Calculated properties

We ran HSE06 on r2SCAN geometries on an O atom (of a hydroxyl; neighbours Zn at 2.04 Å (which has 4 O), Zn at 2.07 Å (4 O), In at 2.31 Å (6 O); H at 1.005 Å; 1.01 Å from the defect) at interstitial H (charge +1; as a hydroxyl; nearest metals Zn at 2.2 Å, Zn at 2.5 Å, In at 2.7 Å, In at 2.8 Å and Zn at 2.8 Å) in amorphous ternary oxide containing indium and zinc in a mole ratio of 1 to 3 (remark: such values missed their lab check; a learned potential made the glass; the sign means little, as η is near 1) and found that its quadrupole coupling C_Q of ¹⁷O is -3.44 MHz and its field-gradient asymmetry η is 0.95.
When N2H4* → NH2NH* + H* on Ru(10-15) with 2.4 nm⁻² of preadsorbed N,N'-dimethylacetamidinate (1.69 nm² cell, Me-amd: N,N'-dimethylacetamidinate) is calculated with harmonic transition-state theory on optB88-vdW//rev-vdW-DF2 (remark: the same calculation in rev-vdW-DF2 missed its lab check on clean surfaces' barriers; the barrier may be too high, as the path starts above the reactants' lowest state; any barrier to entering the layer is left out), the log10 of the reaction probability per collision from the gas (300 °C, if the layer doesn't block it) is 0.0.
We ran r2SCAN+rVV10 on a surface Si atom (bonded to Si and 2 Ge, and to C of the adsorbate; 2.0 Å below the adsorbate-free surface's top heavy atom) beside reacted AlMe2Cl (split into CH3AlCl2 (with Cl from the slab, on Cl) and CH3 (on Si)) on Si0.5Ge0.5(100)-(2×1) with the dangling bond of every dimer atom saturated by one Cl (coverage 0.82 per nm²) (remark: one random arrangement of the alloy; other products may be lower) and found that its bond length Si-Si is 2.37 Å, its shortest bond length Si-Ge is 2.41 Å, its longest bond length Si-Ge is 2.45 Å and its bond length Si-C (to the adsorbate) is 1.86 Å.
When the splitting of a free WFCl4 molecule into neutral WCl4 and F fragments is calculated with CCSD(T)//ωB97X-D3(BJ) (remark: not checked against measurements), the bond dissociation energy at 0 K is 4.29 eV.
When a freestanding NW (wire axis ∥ [100], D = 2.44 nm) of IrAl (space group Pm-3m, No. 221) (104 atoms per repeat, as Al52Ir52, 300 K, current along the wire) is calculated with r2SCAN meta-GGA (remark: not checked against measurements), the ballistic conductance (Fermi level shifted by -0.2 eV) is 35.4 G₀, the ballistic conductance (Fermi level shifted by -0.1 eV) is 32.9 G₀, the ballistic conductance (Fermi level shifted by +0.1 eV) is 28.5 G₀ and the ballistic conductance (Fermi level shifted by +0.2 eV) is 27.8 G₀.
We ran r2SCAN on r2SCAN+rVV10 geometries on the reaction B-N + H2S → B-SH + H-N of one molecule with one B-N bond in sp²-bonded amorphous BN (at one 1.42 Å bond picked as typical, with the attacked B bonded to 3 N, and the leaving N to 3 B at angles of 102° and 115° to the bond) (remark: not checked against measurements; the glass is a bond-switching model) and found that its energy of the molecule beside the bond before it reacts (relative to the free gas and the empty glass) is 0.46 eV.
When gaseous GeH3F (name: fluorogermane) is calculated with binary-encounter-Bethe (BEB) theory on G0W0 levels//ωB97X-D3(BJ) (remark: not checked against measurements), the electron-impact ionization rate coefficient (Maxwellian electrons, kT = 2 eV) is 4.6e-17 m³/s, the electron-impact ionization rate coefficient (Maxwellian electrons, kT = 3 eV) is 5.7e-16 m³/s, the electron-impact ionization rate coefficient (Maxwellian electrons, kT = 5 eV) is 5e-15 m³/s and the electron-impact ionization rate coefficient (Maxwellian electrons, kT = 10 eV) is 3.1e-14 m³/s.
We ran HSE06 on r2SCAN geometries on Cd-substituted AlSb (F-43m, Al-site dopant fraction 6.25%, dopant concentration 1.1×10²¹ cm⁻³) (periodic array of neutral dopants, at the undoped r2SCAN+rVV10 lattice, no spin-orbit coupling) (remark: this method missed its lab check) and found that its optical effective mass of the holes is 0.439 m_e and its unscreened plasma energy is 1.83 eV.
We ran r2SCAN meta-GGA on interstitial F at the coherent interface of C54 TiSi2(001) with O-terminated α-quartz SiO2(0001) (one solute atom per 0.59 nm², matched at 1:1 surface cells, rotated by 0.1°, SiO2 strained by -2.9% and -3.4%, with a the shortest axis and c the longest) (remark: not checked against measurements; an idealized interface, with no sites tried inside the SiO2; the fracture surfaces are metastable; the host has moments that may be an artifact; the conductor would break within itself first; the bare oxygen-rich face may have a lower form) and found that its free-surface segregation energy from an interstitial site in bulk TiSi2 (negative if bound) (solute on the TiSi2 fracture surface) is -5.58 eV.
When the reaction NH2* → NH* + H* (ligand's decomposition on a metal; following NH3 → NH2* + H) on bare W(110) (1.13 nm² cell) is calculated with transition-state theory on r2SCAN+rVV10 (remark: not checked against measurements), the log10 of the rate constant of crossing the barrier in s⁻¹ (100 °C) is 8.5, the log10 of the rate constant of crossing the barrier in s⁻¹ (200 °C) is 9.5, the log10 of the rate constant of crossing the barrier in s⁻¹ (300 °C) is 10.1 and the log10 of the rate constant of crossing the barrier in s⁻¹ (400 °C) is 10.6.
We ran HSE06-D3(BJ)//r2SCAN+rVV10 on the etch step (*O)3SiF + HF(g) + NH3(g) → (*O)2SiF2 + *OH + NH3(g) (HF breaking the Si-O back bond, with NH3 as the proton's relay) on α-cristobalite SiO2(101) with 4.9 single silanols per nm² (1.63 nm² cell) (remark: not checked against measurements) and found that its reaction energy (from the separated reactants to the separated products) is 0.19 eV, its reaction energy (from the separated reactants to the separated products, at the best site found) is -0.32 eV and its reaction energy (from the separated reactants to the adsorbed products, before desorption) is -0.43 eV.
We ran r2SCAN meta-GGA on N-site C neighboring a missing Al atom (C_N–v_Al) in AlN (net spin 1 μB at charge +1 and 0 μB at charge 0, in a metastable form at charge +1) (remark: it has rearranged away from the named sites; one charge is never the lowest (negative U); the same atoms are lower as another defect; such values missed their lab check) and found that its relaxation energy (charge +1, from the geometry of charge 0) is 0.73 eV, its Huang Rhys factor (charge +1, from the geometry of charge 0) is 14, its effective phonon energy (charge +1, along the +1/0 configuration coordinate) is 43 meV, its relaxation energy (charge 0, from the geometry of charge +1) is 0.93 eV, its Huang Rhys factor (charge 0, from the geometry of charge +1) is 17 and its effective phonon energy (charge 0, along the +1/0 configuration coordinate) is 49 meV.
We ran r2SCAN+rVV10//rev-vdW-DF2 on H loss from SiH2Cl2* to give SiHCl2* and H* on the Si-terminated (112) facet of tetragonal-phase WSi2 already carrying 14.5 F adatoms per nm² (1.24 nm² cell) (remark: the same calculation in rev-vdW-DF2 missed its lab check on clean surfaces' barriers; the surface itself rearranges; the layer rearranges into a lower form than its reference; the layer has a lower arrangement that the search missed; counts from the reactant's rearranged layer; may include a further rebuilding of the surface) and found that its activation barrier from the adsorbed reactant is 1.02 eV.
We ran ωB97M-V//ωB97X-D3(BJ) on the gas-phase dissociative ionization e⁻ + IrCp(CO)(thf) → IrCp(CO) + THF⁺ + 2 e⁻ (thf: tetrahydrofuran) (remark: not checked against measurements; a ground state's spin is unsure) and found that its thermochemical threshold energy at 0 K is 10.38 eV.
When an O atom (bonded to 2 In and 1 Ga; 3.21 Å from the defect) at an O vacancy (charge 0; the missing O was bonded to 4 In; nearest metals In at 2.0 Å, In at 2.1 Å, In at 2.5 Å, In at 2.7 Å and Ga at 3.4 Å) in amorphous multicomponent oxide with In, Ga and Zn cations in a mole ratio of 4:1:1 is calculated with r2SCAN meta-GGA (remark: not checked against measurements; a learned potential made the glass; with the core hole its sign may differ), the initial-state O 1s binding-energy shift (relative to its element's mean in the defect-free film) is 0.16 eV and the initial-state O 1s binding-energy shift (relative to the same atom without the defect) is -0.05 eV.
We ran harmonic transition-state theory on r2SCAN+rVV10//rev-vdW-DF2 on the reaction MoO2(acac)2* → MoO2(acac)* + acac* on Mo(110) precovered with 5.7 CH3 per nm² (1.75 nm² cell, acac: acetylacetonate) (remark: the same calculation in rev-vdW-DF2 missed its lab check on clean surfaces' barriers; only an estimate, as no saddle converged; may be too fast, as any rise to the separated fragments isn't counted) and found that its log10 of the forward rate constant in s⁻¹ (200 °C) is -3.8, its log10 of the forward rate constant in s⁻¹ (300 °C) is -0.7, its log10 of the forward rate constant in s⁻¹ (400 °C) is 1.4 and its log10 of the reaction probability per collision from the gas (300 °C, if the layer doesn't block it) is 0.0.
When Al-site Si neighboring an O interstitial (Si_Al–O_i) in alpha-Al2O3 (space group R-3c, No. 167) (charge 0, spin 1/2, about C1 symmetry, nucleus: Al with 6 O at 1.83 to 2.03 Å, 1.85 Å from the atom with the most spin) is calculated with r2SCAN on HSE06 geometries (remark: this charge is never the stable one), the quadrupole coupling eQVzz/h of ²⁷Al is 9.28 MHz and the net spin on the atom (in its Voronoi cell) is -0.006 electrons.
We ran transition-state theory on r2SCAN+rVV10 with PBEsol's prefactor on a single Cu adatom at an A step (with a square microfacet) of Hf(0001) (remark: this method missed its lab check on barriers; the slab's magnetism may be an artefact; only a scale, as the barrier is under 3 kT) and found that its rate per path of hopping on the terrace (250 °C) is 9.9e+10 s⁻¹ and its rate per path of hopping on the terrace (400 °C) is 1.9e+11 s⁻¹.
We ran B2GP-PLYP-D3(BJ)//ωB97X-D3(BJ) on the gas-phase dissociative ionization e⁻ + Hf(OMe)4(py) → Hf(OMe)3(py)⁺ + OCH3 + 2 e⁻ (py: pyridine) (remark: not checked against measurements) and found that its thermochemical threshold energy at 0 K is 8.85 eV.
We ran r2SCAN meta-GGA on S-substituted GaAlAs2 (P-4m2, 3.12% of As atoms replaced, dopant density 6.8×10²⁰ cm⁻³) (ordered alloy, periodic array of neutral dopants, at the undoped r2SCAN lattice) (remark: not checked against measurements; rough, as the carriers share unlike valleys) and found that its mean linear lattice strain if the cell were freed is -0.002 %, its lattice strain along c if the cell were freed is 0.021 %, its lattice strain perpendicular to c if the cell were freed is -0.014 %, its linear lattice strain per dopant density is -0.03 Å³ and its calculated change in the band gap from the dopants' lattice strain alone is 0.000 eV.
When Si-site B neighboring Si-site Mg (B_Si–Mg_Si) in 4H-SiC (4H polytype, charge +1, spin 1, on the quasi-cubic site of Si and the quasi-cubic site of Si, about C1 symmetry, nucleus: C with 3 Si at 1.86 to 1.87 Å and 1 Mg at 2.19 Å, 3.37 Å from the atom with the most spin) is calculated with DD-PBE0 on HSE06 geometries, the isotropic ¹³C hyperfine coupling a is 19.4 MHz, the axial ¹³C hyperfine coupling b (A∥ = a + 2b) is 18.7 MHz and the net spin on the atom (in its Voronoi cell) is 0.403 electrons.
We ran LAK on r2SCAN geometries on P63mc GaN containing 2.7×10²¹ cm⁻³ of Ti_Ga substitutional defects (6.25% of Ga sites) (periodic array of neutral dopants, at the undoped r2SCAN lattice, site symmetry m, no spin-orbit coupling) (remark: not checked against measurements; another form is close in energy, and other methods may prefer it; one dopant per cell can't show mixed charge states; dopant states pin the Fermi level, so the carrier count is an estimate) and found that its number of free electrons per dopant is 0.06.
We ran PW6B95-D3(BJ)//ωB97X-D3(BJ) on the gas-phase protolysis Sc(MeCp)3 + CH3OH → Sc(CH3O)(MeCp)2 + MeCpH (MeCpH: 1-methylcyclopentadiene) (remark: the same calculation in ωB97M-V missed its lab check on transition metals' reaction enthalpies) and found that its reaction enthalpy at 298 K is -33.6 kJ/mol.
We ran LAK on r2SCAN geometries on an In atom (bonded to 4 O; to 5 O without the defect; 2.83 Å from the defect) at an O vacancy (charge +2; the missing O was bonded to 2 In and 1 Zn; nearest metals In at 2.4 Å, Zn at 2.6 Å, In at 2.8 Å, In at 3.0 Å and In at 3.1 Å) in amorphous In-Zn oxide (In:Zn = 2:1) (remark: such values missed their lab check, which had only other elements; a learned potential made the glass) and found that its quadrupole coupling C_Q of ¹¹⁵In is -222 MHz.
When a free-standing (110) slab of tetragonal (P42/nmc) HfO2 with 6 cation layers (indexed on a 3.6 × 3.6 × 5.2 Å cell, with 2 NH3 taken up on each face per 26 Å² cell) is calculated with PBEsol on r2SCAN+rVV10 geometries (remark: not checked against measurements; it may have no barrier to the lower form; the bare film was held to its symmetry; only metastable), the energy change from the bare film (per NH3 taken up, negative if favorable) is -0.901 eV.
When the reaction of SiBr3Cl with HCl to form SiBr2Cl2 and HBr in the gas phase is calculated with ωB97X-D3(BJ), the reaction entropy at 298 K and 1 bar is 4.7 J/(mol K) and the zero-point contribution to the reaction enthalpy is -0.4 kJ/mol.
When substitutional tungsten (W_Ga) with additional fluorine near the a-Al2O3/a-InGaZnO4 heterointerface (6.7 Å into the amorphous InGaZnO4 from interface 1) is calculated with r2SCAN meta-GGA (remark: one site in one model; includes a wider rearrangement of the stack; not checked against measurements), the binding energy (positive if bound) relative to interstitial F 6.3 Å into the amorphous InGaZnO4 (Fermi level at the VBM of amorphous InGaZnO4) is 0.49 eV.
We ran HISS on F on O's site in amorphous In-Ga-Zn oxide (In:Ga:Zn = 2:3:1) (mean over sites, Fermi level at the conduction band minimum, against ½F2 and ½O2) (remark: a learned potential made the glass; not checked against measurements) and found that its formation energy (charge +1) is -0.37 eV.
We ran r2SCAN meta-GGA on an In atom (bonded to 5 O; to 6 O without the defect; 2.69 Å from the defect) at an O vacancy holding two H (charge +2; as one H on metal and a hydroxyl; the missing O was bonded to 2 In, 1 Ga and 1 Zn; nearest metals Zn at 1.8 Å, Ga at 1.9 Å, In at 2.8 Å, In at 2.8 Å and In at 3.2 Å) in amorphous In-Ga-Zn oxide (In:Ga:Zn = 3:2:1) (remark: such values missed their lab check, which had only other elements; a learned potential made the glass; the sign means little, as η is near 1) and found that its quadrupole coupling C_Q of ¹¹⁵In is -151 MHz and its field-gradient asymmetry η is 0.92.
We ran PBEsol ΔSCF on r2SCAN+rVV10 geometries on a C atom (in C5H7O2; bonded to 3 H and C; one of 2 alike) of reacted acetylacetone (enol) (split into C5H7O2 (on In) and H (on O)) on fluorinated bixbyite In2O3(111), with 3.4 bridging F per nm² (coverage 0.56 per nm²) (remark: not checked against measurements; other products may be lower) and found that its core-level C 1s binding-energy shift (relative to C bonded to 3 H and C in gaseous Hacac, a mean over 2 such atoms) is -0.86 eV.
When the reaction Bi(CH3)3(g) → Bi(CH3)2* + CH3* (dissociative adsorption; Bi(CH3)2 goes to the Sb atom and CH3 to the Ga atom) at two bonded surface atoms (bare Ga and bare Sb) on clean GaSb(110) (1.58 nm² cell) is calculated with HSE06-D3(BJ)//r2SCAN+rVV10 (remark: r2SCAN+rVV10 missed its lab check on barriers; a higher saddle may lie on the way), the activation barrier (from the adsorbed state) is 1.40 eV, the transition-state energy (relative to the separated reactants) is 0.25 eV, the reverse barrier is 2.15 eV and the overall barrier (largest rise from any state to a later one) is 1.40 eV.
When Al(iPr-amd)Cl2 adsorbate on the Al-terminated (100) surface of NiAl (iPr-amd: N,N'-diisopropylacetamidinate) is calculated with rev-vdW-DF2, the zero-point energy change on adsorption is -0.05 eV, the net Bader charge on the adsorbate is -2.94 e, the work function change on adsorption (one adsorbate per 1.49 nm²) is -0.31 eV and the highest harmonic wavenumber of the adsorbate is 3079 cm-1.